PBE predicts that orthorhombic HfPdTi in No. 62 (under 10 GPa pressure) has a volume of 17 Å3/atom.
PBE gives rhombohedral Ca3MnAg5 in No. 148 a formation energy of -0.2 eV atom⁻¹.